Computed values

crystal  case  method  remark  result
monoclinic zirconia  substitutional Bi impurity at the Zr site (BiZr), net spin 1 μB at charge 0 and 0 μB at charge -1  r²SCAN  one charge is never the lowest (negative U); the host also self-traps holes; such barriers missed their lab check, and real ones can be far lower  classical capture barrier from the configuration-coordinate curves (hole capture at charge -1) 0.11 eV; Marcus capture barrier (hole capture at charge -1) 0.07 eV
m-hafnium oxide  Nb–H defect pair (Nb_{Hf}–H_{i}), net spin 0 μB at charge +2 and 1 μB at charge +1, in a metastable form at charge +1  r²SCAN  the pair isn't bound at some charges; such barriers missed their lab check, and real ones can be far lower  classical capture barrier from the configuration-coordinate curves (electron capture at charge +2) 0.22 eV; Marcus capture barrier (electron capture at charge +2) 0.19 eV